DFT results

the gas-phase protolysis MgCp2 + N2H4 → Mg(NH2NH)Cp + CpH was studied in ωB97X-D3(BJ), where its length of the new magnesium–nitrogen bond in the first reaction product equals 1.89 Å, its BO_Mayer(Mg–N) of the new bond in product 1 equals 1.02, its q_Mg (Hirshfeld, product 1) equals 0.53 e, its H-C bond length in the second product (bond formed by the reaction) equals 1.11 Å and its Mayer bond order of the second product's new hydrogen–carbon bond equals 0.92.